Simulation summary

## Fe5Pb (space group P-3m1)
PET-OMat-S (machine-learned potential) results
incompressibility: 109 GPa